- Sn3Pb3SeS5 (space group Cm, No. 8), -0.75% isotropic strain within the (100) plane: LDA (remark: doubtful: the gap is so narrow that the bands may be crossed or inverted) theoretical direct gap Eg,dir 0.376 eV
- Pb2CdSnS4 (space group R-3m): r2SCAN hole eff. mass (directional harmonic avg.) 0.330 mₑ